Computed values

With r2SCAN+rVV10, we obtain for a ZrS2/Mo0.75W0.25Se2 van der Waals heterostructure an interlayer adhesion energy of 15.7 meV Å⁻², an interfacial distance of 3.41 Å and an interfacial dipole step ΔV of 0.103 eV. With r2SCAN+rVV10, we obtain for C15 PrMg2 (111)/trigonal CaMg2Bi2 (0001) (remark: this method failed a lab check: work of separation) a work of separation W_sep of 1.27 J/m2. With r2SCAN meta-GGA, we obtain for ordered Cd0.2Zn0.8S (I-4, tetragonal) a crystal density of 4.31 g/cm^3, an energy relative to competing phases of 7 meV per atom and a cohesive energy per atom of 3.10 eV atom⁻¹. Calculations on DyAlCO (P63mc, hexagonal) with r2SCAN meta-GGA yield a crystal density of 6.76 g/cm^3 and an energy relative to competing phases of 27 meV per atom. Calculations on P63mc CdS(10-10) on Cmc21 Cs2S3(110) with r2SCAN+rVV10 with HSE06 band edges yield a VBO (CdS − Cs2S3) of -0.842 eV and a CBO (CdS − Cs2S3) of -1.07 eV. Calculations on a ZrNCl/SnS van der Waals heterostructure with HSE06 with r2SCAN's spin-orbit shift (remark: unreliable, as it has next to no gap) yield a calculated band gap of SnS of 2.13 eV and a calculated band gap of ZrNCl of 2.88 eV. With r2SCAN+rVV10, we obtain for hexagonal Pt2Ge (10-10)/cementite-type Cr3C (001) a work of separation W_sep of 4.77 J/m2, a smallest cross-interface atomic separation of 2.47 Å and a Φ(Pt2Ge) − Φ(Cr3C) of 0.769 eV. Calculations on monoclinic Pt6Si5 (001)/rhombohedral B6As (01-12) with r2SCAN+rVV10 (remark: this method failed a lab check: work of separation) yield a work of separation W_sep of 3.41 J/m2. Calculations on orthorhombic SiSe2 (010)/trigonal HfS2 (0001) with r2SCAN+rVV10 yield a work of separation W_sep of 0.179 J/m2, a smallest cross-interface atomic separation of 3.57 Å and an interface dipole barrier of -0.119 eV. Calculations on Ti4CN3 (R-3m) with r2SCAN meta-GGA yield a −ΔE_rxn with solid Ni of 0.00 eV per Ni atom and a weight gain in the first step of nickel uptake of 0.0 %. Calculations on cubic ScPd3 (100)/rhombohedral NaHoS2 (10-14) with r2SCAN+rVV10 yield a smallest cross-interface atomic separation of 2.56 Å and an interface dipole barrier of 0.779 eV. With r2SCAN+rVV10 with HSE06 band edges, we obtain for a CdCl2/ZrSe3 van der Waals heterostructure a CBO (CdCl2 − ZrSe3) of 1.02 eV.